Formula; Case; Method; Result
gaseous nPrCHO⁺; doublet, cation of: butanal; ωB97X-D3(BJ); "Hirshfeld spin population per CH2 group (minimum value) 0.05; highest Hirshfeld spin density on any one CH2 group 0.14; Hirshfeld ρs(CH group) 0.16; spin population (Hirshfeld) of the oxygen atom 0.62"
gaseous cod⁺; doublet, cation of: 1,5-cyclooctadiene; ωB97X-D3(BJ); "Hirshfeld spin population per CH2 group (minimum value) 0.01; highest Hirshfeld spin density on any one CH2 group 0.03"